Calculated properties

With LAK, we obtain for a stack of monoclinic HfO2(001) between TaC(001) electrodes (interface 2) (remark: one small model of the interface; the same calculation in HSE06 failed its lab check on electron barriers) a hole barrier height from the Fermi level to the oxide VBM of 4.06 eV. Calculations on a stack of amorphous HfO2 and amorphous SiO2 between TiN(001) electrodes with 1.7 more O per nm² (interface 1 (with the amorphous HfO2)) with hybrid DFT (HSE06) (remark: one small model of the interface; this method failed its lab check on electron barriers) yield a hole barrier height from the Fermi level to the oxide VBM of 4.18 eV. Calculations on a stack of monoclinic HfO2(001) between TiN(111) electrodes (interface 2) with DFT (PBEsol) (remark: one small model of the interface; the same calculation in HSE06 failed its lab check on electron barriers) yield a hole barrier height from the Fermi level to the oxide VBM of 3.26 eV. With DFT (PBEsol), we obtain for a stack of amorphous Ta2O5 between TiN(001) electrodes with 5.2 more O per nm² (interface 1) (remark: one small model of the interface; the same calculation in HSE06 failed its lab check on electron barriers) a hole barrier height from the Fermi level to the oxide VBM of 2.30 eV. With DFT (r2SCAN), we obtain for a stack of monoclinic HfO2(010) between Mo(110) electrodes with 5.6 more O per nm² (interface 2) (remark: one small model of the interface; the same calculation in HSE06 failed its lab check on electron barriers) a hole barrier height from the Fermi level to the oxide VBM of 3.37 eV. Calculations on a stack of monoclinic ZrO2(010) between TiN(001) electrodes with 5.5 more O per nm² (interface 2) with LAK (remark: one small model of the interface; the same calculation in HSE06 failed its lab check on electron barriers) yield a hole barrier height from the Fermi level to the oxide VBM of 2.73 eV. Calculations on an amorphous Al$_{2}$O$_{3}$ film with Pt(111) top and bottom electrodes (interface 1) with LAK (remark: one small model of the interface; run without spin; the same calculation in HSE06 failed its lab check on electron barriers) yield a hole barrier height from the Fermi level to the oxide VBM of 1.80 eV. Calculations on a stack of monoclinic HfO2(010) between W(110) electrodes with 5.6 more O per nm² (interface 1) with DFT (r2SCAN) (remark: one small model of the interface; the same calculation in HSE06 failed its lab check on electron barriers) yield a hole barrier height from the Fermi level to the oxide VBM of 3.50 eV. Calculations on an amorphous HfO$_{2}$ film with Ru(0001) top and bottom electrodes (interface 2) with hybrid DFT (HSE06) (remark: one small model of the interface; run without spin; this method failed its lab check on electron barriers) yield a hole barrier height from the Fermi level to the oxide VBM of 2.85 eV. With hybrid DFT (HSE06), we obtain for a stack of orthorhombic Hf0.5Zr0.5O2 between TiN(111) electrodes (interface 2) (remark: one small model of the interface; run without spin; this method failed its lab check on electron barriers) a hole barrier height from the Fermi level to the oxide VBM of 4.80 eV. With DFT (PBEsol), we obtain for a stack of amorphous Al2O3 between W(110) electrodes (interface 2) (remark: one small model of the interface; the same calculation in HSE06 failed its lab check on electron barriers) a hole barrier height from the Fermi level to the oxide VBM of 2.88 eV. Calculations on a Mo(110)/a-SiO$_{2}$/Mo(110) MIM stack with an additional O areal density of 1.8 nm⁻² (interface 1) with DFT (PBEsol) (remark: one small model of the interface; the same calculation in HSE06 failed its lab check on electron barriers) yield a hole barrier height from the Fermi level to the oxide VBM of 3.28 eV. Calculations on a Ti$_{3}$AlC/a-HfO$_{2}$/Ti$_{3}$AlC metal–insulator–metal (MIM) stack with (001) electrode faces (interface 2) with LAK (remark: one small model of the interface; the same calculation in HSE06 failed its lab check on electron barriers) yield a hole barrier height from the Fermi level to the oxide VBM of 3.95 eV. With DFT (PBEsol), we obtain for a stack of amorphous Al2O3 between TaN(001) electrodes with 4.8 more O per nm² (interface 1) (remark: one small model of the interface; the same calculation in HSE06 failed its lab check on electron barriers) a hole barrier height from the Fermi level to the oxide VBM of 2.86 eV. Calculations on a stack of amorphous SiO2 between TiN(001) electrodes with 1.7 more O per nm² (interface 1) with DFT (r2SCAN) (remark: one small model of the interface; the same calculation in HSE06 failed its lab check on electron barriers) yield a hole barrier height from the Fermi level to the oxide VBM of 3.89 eV. With hybrid DFT (HSE06), we obtain for a stack of amorphous Al2O3 between Mo(110) electrodes (interface 1) (remark: one small model of the interface; this method failed its lab check on electron barriers) a hole barrier height from the Fermi level to the oxide VBM of 3.56 eV. With LAK, we obtain for an a-Al$_{2}$O$_{3}$ film with TiN(001) top and bottom electrodes and 5.2 × 10¹⁴ extra O atoms/cm² (interface 2) (remark: one small model of the interface; the same calculation in HSE06 failed its lab check on electron barriers) a hole barrier height from the Fermi level to the oxide VBM of 2.47 eV.